Simulation summary

Compound; System; Method; Remark; Maximum N–cation rumpling at the film's termination (positive for N outward) [Å]
short-circuited Ru(0001)/wurtzite AlN(0001)/Ru(0001) capacitor; 8 cation planes thick, hcp Ru strained to fit the film, abrupt single-domain model, with 1/3 H added for each outermost cation at its top interface, polarized away from the top interface, at the interface that the polarization points away from; r2SCAN+rVV10; not checked against measurements; 0.57